{"compound": "La3SnSe3", "space_group": "C2", "method": "r2SCAN", "formation energy [eV/atom]": -1.94}